Computed values

formula & system & method & remark & electronic energy change of the reaction, ΔE [eV] & free energy of reaction, ΔG$_{r}$, at 200 °C and a partial pressure of 1 bar for each gas [eV] & free energy of reaction, ΔG$_{r}$, at 300 °C and a partial pressure of 1 bar for each gas [eV] & free energy of reaction, ΔG$_{r}$, at 400 °C and a partial pressure of 1 bar for each gas [eV] \\
\hline
Mo(s) formation from MoO$_{2}$I$_{2}$(g) and 3 CH$_{3}$CH(CH$_{3}$)OH(g) with 3 CH$_{3}$C(CH$_{3}$)O(g), 2 H$_{2}$O(g) and 2 HI(g) as by-products & - & r²SCAN+rVV10//rev-vdW-DF2 & this method missed its lab check, putting depositions too far uphill & 2.98 & 0.31 & -0.15 & -0.62 \\
reaction Ti(N(CH3)2)4(g) + Si2Cl6(g) + H2(g) → TiSi2(s) + 4 CH3NCH2(g) + 6 HCl(g) & - & rev-vdW-DF2 & this method missed its lab check, putting depositions too far uphill & 9.29 & 3.78 & 2.78 & 1.78 \\
reaction 2 Rh(acac)3(g) + 9 Al(N(CH3)2)3(g) + 15/2 H2(g) → Rh2Al9(s) + 6 CH3CHCH2(g) + 27 CH3NCH2(g) + 6 C2H4(g) + 12 H2O(g) & acac: acetylacetonate & rev-vdW-DF2 & this method missed its lab check, putting depositions too far uphill & 31.30 & 2.42 & -3.17 & -8.71 \\
the reaction 2 Ni(iPr-dad)2(g) + 1/2 Si2Cl6(g) → Ni2Si(s) + 2 iPr-dad(g) + 2 CH3CHCH2(g) + 2 CH2CCH2(g) + 4 HCN(g) + 5/2 H2(g) + 3 HCl(g) & iPr-dad: 1,4-diisopropyl-1,4-diazabutadiene & r²SCAN+rVV10//rev-vdW-DF2 & this method missed its lab check, putting depositions too far uphill & 14.79 & 2.95 & 0.82 & -1.30 \\
the reaction 2 RuCp2(g) + 3 SiH2I2(g) → Ru2Si3(s) + 10 C2H2(g) + 3 H2(g) + 3 I2(g) & - & r²SCAN+rVV10//rev-vdW-DF2 & this method missed its lab check, putting depositions too far uphill & 23.19 & 14.09 & 12.40 & 10.69 \\
reaction Ru(dmbd)(CO)3(g) + 5/4 CH3OH(g) → Ru(s) + 5/4 dmbd(g) + 3/2 CO2(g) + 5/4 HCHO(g) & dmbd: 2,3-dimethylbutadiene & rev-vdW-DF2 & this method missed its lab check, putting depositions too far uphill & 0.48 & -0.68 & -0.90 & -1.11 \\
reaction Co(CO)3(NO)(g) + 2 SiH3CH3(g) → CoSi2(s) + HCN(g) + 4 CO(g) + 11/2 H2(g) & - & RPBE//rev-vdW-DF2 & this method missed its lab check, putting depositions too far uphill & 3.45 & -1.75 & -2.66 & -3.58 \\
the reaction Ti(N(CH3)2)2Cl2(g) + 11/3 Al(C2H5)3(g) → Al3Ti(s) + 2/3 AlCl3(g) + 2 CH3NCH2(g) + 11 C2H4(g) + 13/2 H2(g) & - & RPBE//rev-vdW-DF2 & this method missed its lab check, putting depositions too far uphill & 10.60 & -0.77 & -2.74 & -4.70 \\